Computed values

Calculations on chalcopyrite CuBSe2 with PET-MAD-S 1.6 (machine-learned potential) yield an E_form of -0.2 eV/atom. Calculations on a 2D slab of As1 Mn1 S4 in C2/m, no. 12 (1 ML) with PET-OMat-S (machine-learned potential) (remark: doubtful: it includes the strain energy of another functional's geometry) yield an E_form of -0.3 eV/atom. Calculations on intermetallic MnPd2Au in P4/mmm, no. 123 with HSE06 yield an E_form of -0.6 eV/atom. With HSE06, we obtain for the lanthanum ruthenium nickel silicide La2RuNi3Si4 in P-4m2, no. 115 an E_form of -0.9 eV/atom.